Simulation summary

[DFT (r2SCAN)] Mg3Al6Si2C8 in P21/c: volume per atom = 11 Å3/atom
[DFT (r2SCAN)] Y2Ta2WGe4 in P21/c: volume per atom = 18 Å3/atom
[r2SCAN+U+rVV10] Mg2In2Se5 in R3m: volume per atom = 27 Å3/atom
[DFT (r2SCAN)] CaTaSiO4N in C2/c: volume per atom = 12 Å3/atom